DFT results

According to r²SCAN+rVV10, a free-standing (111) film of 5 cation layers cut from polar orthorhombic (Pca21) Hf0.5Zr0.5O2 (polar axis c, Hf and Zr in alternate planes, with 2 H2O taken up on each face and 1 × (H⁺ taken off on the positive face and H⁺ added on the negative face) per 45 Å² cell) (remark: not checked against measurements) has a projection of the mid-slab polar displacement onto its bulk direction, normalized by the bulk magnitude of 105 %, an abs. IP polar displacement, cations vs. anions, film center of 0.245 Å and a mid-slab polar offset of cations from anions in the direction of the positive surface of 0.177 Å.